monolayer H-terminated Si(110) (one H per top Si atom) after adsorbing 2.4 HF molecules per nm², removal of one surface atom as SiF2(g), 1.25 nm² surface cell; RPBE//r2SCAN+rVV10 (remark: not checked against measurements; a rebuilt layer, which a real surface needn't reach; an upper bound); lowest-energy removal cost among the sites examined, any ligands taken off the surface 1.27 eV